amorphous InGaZnO4 of low density (5.53 g/cm³), O atom (bonded to 2 In and 1 Zn at 1.88 to 2.13 Å), defect-free, quenched sample 8; r2SCAN (remark: such values missed their lab check; a learned potential made the glass); ¹⁷O quadrupolar coupling constant C_Q 5.14 MHz; EFG asymmetry parameter η 0.25